First-principles data

r²SCAN+D3(BJ) run on Cl1 Mo3 S7 Zr1 (P1), near configuration finished: lattice constant a = 6.503 Å, lattice constant b = 6.520 Å, lattice constant c = 12.77 Å, shortest distance between the two Cl atoms = 3.173 Å
rVV10 run on Hf2 S4 Ta1 Te2 (P3m1) finished: lattice constant a = 3.675 Å, lattice constant c = 18.74 Å
r2SCAN run on GaSb-I, vanadium incorporated on the Ga sublattice, substitution level 1/16 finished: lattice constant a = 6.142 Å, mean distance from the doped site to its 4 nearest neighbours = 2.674 Å, change in volume per atom = 0.360 %
PBEsol run on Cd2 Gd1 (P6/mmm), Lu incorporated on the Gd sublattice (Lu_Gd), 16.7% Lu doping finished: lattice constant a = 4.902 Å, lattice constant c = 3.372 Å, mean distance from the doped site to its 14 nearest neighbours = 3.294 Å, change in volume per atom = -0.727 %